WC predicts that the (110) facet of c-BN (7.6 Å film) (remark: doubtful: it includes the strain energy of another functional's geometry) has a surface formation energy of 3.36 J m⁻².

PBE predicts that the (100) facet of LaMnFeGe2 [I-4m2, No. 119] (4.1 Å film) has a surface formation energy of 1.36 J m⁻².

PET-OMAD-S+D3(BJ) (machine-learned potential) gives the (001) surface of W2MoSi6 [C222] (6.6 Å film) a surface formation energy of 2.94 J m⁻².

rev-vdW-DF2 predicts that the (110) surface of WGeSi [I4mm] (9.2 Å film) (remark: doubtful: it includes the strain energy of another functional's geometry) has a surface formation energy of 2.16 J m⁻².

revPBE+D3 predicts that the (100) facet of GeSnO4 [Cmmm, No. 65] (13.1 Å film) (remark: doubtful: it includes the strain energy of another functional's geometry) has a surface formation energy of 1.25 J m⁻².

PBE+D3 predicts that the (100) facet of cotunnite-type CaH2 (14.8 Å film) (remark: doubtful: it includes the strain energy of another functional's geometry) has a surface formation energy of 0.77 J m⁻².

r2SCAN predicts that the (010) surface of Ba2LaTaO6 [C2/m] (9.1 Å film) (remark: doubtful: it includes the strain energy of another functional's geometry) has a surface formation energy of 1.28 J m⁻².

PET-OMat-S (machine-learned potential) predicts that the (010) surface of AuCuSn2 [Imm2] (10.5 Å film) has a surface formation energy of 0.87 J m⁻².

vdW-DF-cx predicts that the (010) facet of TiTa [Cmmm, No. 65] (13.9 Å film) (remark: doubtful: it includes the strain energy of another functional's geometry) has a surface formation energy of 2.39 J m⁻².

PBEsol gives the (110) facet of RuIrSi2 [P4/mmm, No. 123] (6.3 Å film) a surface formation energy of 1.12 J m⁻².

PBE gives the (0001) facet of 4H-Au (11.9 Å film) a surface formation energy of 0.70 J m⁻². Measurements on Au (Fm-3m) find a mean surface energy of 1.37 J/m² (in ultra high vacuum or helium).

PET-OMAD-S (machine-learned potential) gives the (110) facet of LiAgCl2 [P4/mmm, No. 123] (13.3 Å film) a surface formation energy of 0.14 J m⁻².

RPBE gives the (0001) surface of 4H-Cu [P63/mmc] (10.3 Å film) (remark: doubtful: it includes the strain energy of another functional's geometry) a surface formation energy of 1.07 J m⁻². As measured, Cu (Fm-3m) has a mean surface energy of 1.73 J/m² (at high temperature, zero creep).

r2SCAN predicts that the (100) surface of WMoN2 [Imm2] (7.2 Å film) (remark: doubtful: it includes the strain energy of another functional's geometry) has a surface formation energy of 2.06 J m⁻².

PBE+D3 predicts that the (100) surface of KC [Immm] (11.7 Å film) (remark: doubtful: it includes the strain energy of another functional's geometry) has a surface formation energy of 0.40 J m⁻².

PBE gives the (110) facet of L10 NiFe [P4/mmm, No. 123] (8.9 Å film) a surface formation energy of 2.34 J m⁻².